DFT results

pristine monoclinic HfO2(001), reacted XeF2 (split into Xe (on Hf) and 2 × F (on Hf)), areal coverage of 0.95 per square nanometer | r²SCAN on r²SCAN+rVV10 geometries (remark: the surface is metastable, as it has a lower form; other products may be lower) | shift of the vacuum level by the adsorbate (relative to the adsorbate-free surface): 0.23 eV
α-cristobalite SiO2(101) with 4.9 OCH3 per nm², reacted AlCl3 (split into AlCl2 (on O) and CH3Cl (with CH3 from the slab, with no bond to the surface)), coverage 0.61 per nm² | r²SCAN on r²SCAN+rVV10 geometries (remark: other products may be lower) | shift of the vacuum level by the adsorbate (relative to the adsorbate-free surface): 0.63 eV